| formula | symmetry | case | method | remark | result |
|---|---|---|---|---|---|
| a free-standing (01-12) film of 8 cation layers cut from α (corundum, R-3c) Al2O3 | - | indexed on a 4.8 × 4.8 × 13.0 Å cell, with 1 × (O added as a peroxide) on each face per 24 Å² cell | r2SCAN on r2SCAN+rVV10 geometries | not checked against measurements | surface energy per unit area (mean of both faces, relative to the crystal and free O2 at 0 K) 2.7 J/m²; energy relative to bulk corundum (α phase, R-3c) and isolated O<sub>2</sub> at 0 K 514.3 meV per cation; energy change on O<sub>2</sub> uptake by the bare film to form peroxide, per oxygen atom added (negative if favored) 1.150 eV; absolute vacuum-level difference between the two surfaces 0.01 eV |
| dissociative electron attachment to gas-phase SnCl<sub>4</sub> yielding Cl⁻ and SnCl<sub>3</sub> | - | - | CCSD(T)//ωB97X-D3(BJ) | not checked against measurements | 0 K thermochemical threshold energy 0.07 eV |
| the aqueous cleavage of the Si-O bond of Si(OH)3-OH by H2O2 (keeping its O-O bond) | - | 3 further explicit waters, etchant at 1 mol/L, associative path | DLPNO-CCSD(T)/CBS//B3LYP-D4 plus ωB97M-V/SMD solvation | this method missed its lab check; the change with temperature is unreliable | base-10 logarithm of the per-bond Eyring rate in s⁻¹ at 80 °C and an etchant concentration of 1 mol L⁻¹ -1.3 |
| w-Al<sub>0.75</sub>Sc<sub>0.25</sub>N:Y with Y at 16.7% of cation sites | - | (0001) monodomain film, in-plane biaxial strain 0%, a single quasi-random Al<sub>28</sub>Sc<sub>12</sub>Y<sub>8</sub>N<sub>48</sub> configuration | DFT (PBEsol) | the same calculation in r2SCAN+rVV10 missed its lab check | out-of-plane d<sub>33</sub>,f of a substrate-clamped film 15.88 pm/V |
| NH<sub>3</sub>/HfN(100), Hf/N-terminated surface | - | 1.03 nm² surface supercell | optB88-vdW//rev-vdW-DF2 | not checked against measurements; the program warned about an electronic state | ΔE<sub>ads</sub> per adsorbate (mean, 1.0 nm^-2, negative = exothermic) -1.11 eV; ΔE<sub>ads</sub> per adsorbate (mean, 1.9 nm^-2, negative = exothermic) -1.12 eV; ΔE<sub>ads</sub> per adsorbate (mean, 2.9 nm^-2, negative = exothermic) -1.10 eV; ΔE<sub>ads</sub> per adsorbate (mean, 3.9 nm^-2, negative = exothermic) -1.10 eV; ΔE<sub>ads</sub> per adsorbate (mean, 4.9 nm^-2, negative = exothermic) -1.09 eV; ΔE<sub>ads</sub> per adsorbate (mean, 5.8 nm^-2, negative = exothermic) -1.07 eV |
| C at the Σ13 (31-40)[0001] symmetric tilt grain boundary in hcp Ru | - | areal solute density 1/0.83 nm⁻² | DFT (PBEsol) | only its sign in r2SCAN was checked against measurements | Rice-Wang embrittlement energy per solute atom, signed negative for embrittlers and positive for cohesion enhancers, solute not redistributed after cleavage 0.12 eV |
| B20 CoSi | P213 | Fe on Co's site | r2SCAN meta-GGA | not checked against measurements | V<sub>rel</sub> 1.5 Å^3; local magnetic moment on the solute atom 1.0 Bohr magnetons; defect-induced magnetic moment change ΔM 2.1 Bohr magnetons; dE_f/dε for biaxial strain in the (001) plane, tension positive -28 meV/%; formation energy change per unit tensile strain under [100] uniaxial stress -10 meV/% |
| NaCl-type scandium monoselenide | - | r2SCAN-optimized geometry | r2SCAN + spin-orbit coupling | the lattice has imaginary phonons at 295 K in one or more functionals | average Fermi velocity 7.04 ×10⁵ m/s |
| amorphous HfO<sub>2</sub> surface bearing 6.7 OH groups per nm² | - | reaction O-[C4H12NSi]* + Hf(NMe2)4 → O-Hf(NMe2)3* + [C4H12NSi]NMe2 (Hf(NMe2)4 = tetrakis(dimethylamido)hafnium) at a full inhibitor layer of bis(dimethylamino)dimethylsilane (bound by SiMe2(NMe2)2 + H* → SiC4H12N* + C2H7N; 1.7 per nm²), surface cell area 1.19 nm², p = 10 Pa | transition-state theory on r2SCAN+rVV10 | not checked against measurements; a higher saddle may lie on the way; an unconfirmed saddle; one patch of a glass that a learned potential made; other bonds change too; with estimated vibrations | log10(A / s⁻¹) for the reaction from the adsorbed state at 250 °C 7.5; decadic logarithm of the rate coefficient in s⁻¹ for reaction out of the adsorbed state at 250 °C -10.6 |
| tetragonal (P42/nmc) HfO2 with Tb on 12.5% of the cation sites and compensating vacancies on 3.12% of the O sites | - | stress-free, one quasi-random Hf28Tb4O62 cell | r2SCAN+rVV10 | the tetragonal cell is distorted, and is tetragonal only on average; the cell is held, and may deform if free | average transverse effective charge Z*<sub>T</sub> of Tb 4.01 e; average transverse effective charge Z*<sub>T</sub> of Hf 5.20 e; average transverse effective charge Z*<sub>T</sub> of O -2.61 e |
| zirconium trialuminide | I4/mmm | Zr<sub>Al</sub>, site symmetry mmm., multiplicity 4, Strukturbericht D0_23 | PBEsol + dilute-defect thermodynamics | not checked against measurements | Arrhenius formation energy at 300 °C at exact stoichiometry 2.66 eV; effective defect formation energy E<sub>f</sub>,eff from the local Arrhenius slope of concentration at 300 °C, off-stoichiometric with 0.2 at.% excess Al 4.55 eV; effective defect formation energy E<sub>f</sub>,eff from the local Arrhenius slope of concentration at 300 °C, off-stoichiometric with 0.2 at.% excess Zr 1.08 eV |
| van der Waals stack of 5 WS<sub>2</sub> sheets in the order AbA, CaC, AcA, CaC, AbA | - | bottom-up stacking notation, uppercase anions | optB86b-vdW | not checked against measurements | energy of the valence band top measured from the vacuum level above -5.389 eV; conduction-band minimum (CBM) measured from the upper-surface vacuum level -4.291 eV |
| gas-phase dissociative ionization e⁻ + Ir(MeCp)(cod) → Ir(cod) + MeCp⁺ + 2 e⁻ | - | cod: 1,5-cyclooctadiene | r2SCAN-D4//ωB97X-D3(BJ) | not checked against measurements; a ground state's spin is unsure | 0 K thermochemical threshold energy 12.58 eV |
| amorphous SiO<sub>2</sub> bearing 4.1 OH groups per square nanometer | - | surface O atom (bonded to H and Si, and to Mg of the adsorbate; level with the adsorbate-free surface's top heavy atom; one of 2 alike) beside intact adsorbed MgCp2, adsorbate coverage of 0.69 per nm² | HSE06 ΔSCF on r2SCAN+rVV10 geometries | its lab check passed, but had no case like this; one small patch, and a learned potential made the glass; the surface is metastable, as it has a lower form; partly dissociated, with a bond stretched by over 18% | O 1s XPS peak position on a binding-energy scale zeroed at the adsorbate-free surface's vacuum level and calibrated with one measured line 538.03 eV; O 1s binding energy shift relative to the substrate peak -0.14 eV |
| N on O's site in amorphous InGaZnO4 of low density (4.75 g/cm³) | - | at an O site originally bonded to Ga at 1.82 Å, In at 2.06 Å, In at 2.11 Å, Fermi level at the conduction band minimum, against ½N2 and ½O2 | DD-PBE0 | a learned potential made the glass; not checked against measurements, and a related check on crystals missed; one site in one model | defect formation energy, q = +1 6.52 eV; defect formation energy, q = -1 3.87 eV |
| amorphous indium gallium zinc oxide with an atomic ratio of In:Ga:Zn = 4:2:3 | - | O atom (bonded to 2 In and 2 Zn; to 2 In and 1 Zn without the defect; 3.38 Å from the defect) at an O vacancy (charge +2; the missing O was bonded to 2 In, 1 Ga and 1 Zn; nearest metals In at 2.0 Å, Zn at 2.3 Å, Ga at 2.3 Å, In at 2.7 Å and In at 3.4 Å) | r2SCAN meta-GGA | not checked against measurements; a learned potential made the glass; the structure isn't a minimum in HSE06; without the cell's charged background, about 0.2 eV higher per unit of positive charge; with the core hole its sign may differ | initial-state O 1s binding energy relative to the average for oxygen in the defect-free film 0.15 eV; ΔE<sub>B</sub>(O 1s, initial state) with respect to the same site in the defect-free cell 0.34 eV |